| crystal | space group | method | remark | enthalpy of formation [eV per atom] |
|---|---|---|---|---|
| Ba2LaRuS6 | Fm-3m, No. 225 | SevenNet-l3i5 (machine-learned potential) | not the ground state | -1.28 |
| TaRuCoZn | F-43m | BLYP | doubtful: it includes the strain energy of another functional's geometry | -0.28 |
| inverse Heusler CoGaMn2 | - | r2SCAN meta-GGA | doubtful: the run may have ended in a false, metastable or unconverged electronic or spin state | -0.15 |
| BiLaO4 | I41/a, No. 88 | mBEEF | doubtful: it includes the strain energy of another functional's geometry | -2.21 |
| BiI3Zn3 | Pm, No. 6 | r2SCAN meta-GGA | - | -0.49 |
| IrLaSn3 | I4mm, No. 107 | r²SCAN+SOC | - | -0.62 |
| Ag7La2Zn | Amm2, No. 38 | DFT (PBEsol) | - | -0.14 |
| CrF6Na | Fm-3m, No. 225 | DFT-LDA | doubtful: it includes the strain energy of another functional's geometry | -2.58 |